Calculated properties

- In$_2$PAs (#216): HSE06 (remark: doubtful: it includes the strain energy of another functional's geometry) total-energy difference E − E(ordered R3m) -0.014 meV atom⁻¹
- B$_2$NP (#115), ordered, space group Pm, 67% unlike pairs: GFN1-xTB (tight binding) total-energy difference E − E(ordered R3m) -57.34 meV atom⁻¹
- Sc$_4$In$_3$N$_7$ (#166), ordered, space group R$\bar{3}$m, 29% unlike pairs: PET-OMAD-S (machine-learned potential) total-energy difference E − E(ordered R3m) 1.487 meV atom⁻¹
- Al2NP (P-4m2), Pm order with 67% unlike pairs: GGA-PBE (remark: doubtful: it includes the strain energy of another functional's geometry) total-energy difference E − E(ordered R3m) -52.76 meV atom⁻¹
- Al$_2$PSb (#115), ordered, space group Pm, 67% unlike pairs: SevenNet-0+D3(BJ) (machine-learned potential) total-energy difference E − E(ordered R3m) -11.08 meV atom⁻¹
- Cs$_4$SnTeS$_3$ (#44), ordered, space group Cm, 33% unlike pairs: GGA-PBEsol total-energy difference E − E(ordered R3m) -3.718 meV atom⁻¹
- HfNbCN (#11): SevenNet-l3i5 (machine-learned potential) total-energy difference E − E(ordered R3m) -3.081 meV atom⁻¹
- CaMgOS (#8): r²SCAN (remark: doubtful: it includes the strain energy of another functional's geometry) total-energy difference E − E(ordered R3m) -37.97 meV atom⁻¹
- Y3Sc4N7 (R-3m), R-3m order with 29% unlike pairs: TPSS (remark: doubtful: it includes the strain energy of another functional's geometry) total-energy difference E − E(ordered R3m) -0.143 meV atom⁻¹
- LiGaSe2 (R3m), Pm order with 50% unlike pairs: GGA-PBEsol total-energy difference E − E(ordered R3m) -0.005 meV atom⁻¹
- Rb2CdSeSO6 (R-3m), R-3m order with 0% unlike pairs: GGA-PBEsol total-energy difference E − E(ordered R3m) 1.815 meV atom⁻¹
- YScIn$_2$N$_4$ (#166), ordered, space group R$\bar{3}$m, 33% unlike pairs: LDA (remark: doubtful: it includes the strain energy of another functional's geometry) total-energy difference E − E(ordered R3m) 0.337 meV atom⁻¹
- GaB$_3$SbAs$_3$ (#160), ordered, space group Cm, 50% unlike pairs: GGA-PBEsol total-energy difference E − E(ordered R3m) -0.001 meV atom⁻¹
- CuAu-ordered GaAlN2 (P-4m2): GGA-PBEsol total-energy difference E − E(ordered R3m) -2.808 meV atom⁻¹
- Li2GaAlGe2 (Ima2): r²SCAN (remark: doubtful: it includes the strain energy of another functional's geometry) total-energy difference E − E(ordered R3m) 0.076 meV atom⁻¹
- TaSSe (#5): LDA (remark: doubtful: it includes the strain energy of another functional's geometry) total-energy difference E − E(ordered R3m) -6.834 meV atom⁻¹
- GaAlAs$_2$ (#46): LDA (remark: doubtful: it includes the strain energy of another functional's geometry) total-energy difference E − E(ordered R3m) 0.462 meV atom⁻¹
- CuPt-ordered Ga2AsSb (R3m), Pm order with 50% unlike pairs: r²SCAN (remark: doubtful: it includes the strain energy of another functional's geometry) total-energy difference E − E(ordered R3m) -0.002 meV atom⁻¹
- Cd$_3$HgSTe$_3$ (#44): HSE06 (remark: doubtful: it includes the strain energy of another functional's geometry) total-energy difference E − E(ordered R3m) -0.045 meV atom⁻¹
- aluminum monoxycarbide (#115): BLYP (remark: doubtful: it includes the strain energy of another functional's geometry) total-energy difference E − E(ordered R3m) -162.6 meV atom⁻¹
- Zn$_2$SSe (#216): WC (remark: doubtful: it includes the strain energy of another functional's geometry) total-energy difference E − E(ordered R3m) 0.012 meV atom⁻¹
- CdHgS$_2$ (#216): GGA-PBEsol total-energy difference E − E(ordered R3m) 0.013 meV atom⁻¹
- Na3LiBrCl3 (Ima2): r²SCAN (remark: doubtful: it includes the strain energy of another functional's geometry) total-energy difference E − E(ordered R3m) 0.833 meV atom⁻¹
- Mg$_4$Zn$_3$O$_7$ (#166), ordered, space group R$\bar{3}$m, 14% unlike pairs: vdW-DF2 (remark: doubtful: it includes the strain energy of another functional's geometry) total-energy difference E − E(ordered R3m) 2.309 meV atom⁻¹
- TiSiC2 (Cm), Pm order with 50% unlike pairs: PET-OMAD-S (machine-learned potential) total-energy difference E − E(ordered R3m) -0.189 meV atom⁻¹